Crystal, Space group, Case, Method, Remark, eQV_zz/h (⁶⁷Zn) [MHz], Voronoi spin population of the atom [electrons]
wurtzite ZnO, P63mc, "S on O's site, charge +1, spin 1/2, about C1 symmetry, nucleus: Zn with 3 O at 1.93 to 1.94 Å and 1 S at 2.28 Å, 2.28 Å from the atom with the most spin, the higher in isotropic coupling's size of 2 such", PBEsol on HSE06 geometries, this charge is never the stable one; not fully relaxed; probably depends on the cell's size; sensitive to the k-mesh, 18.5, 0.016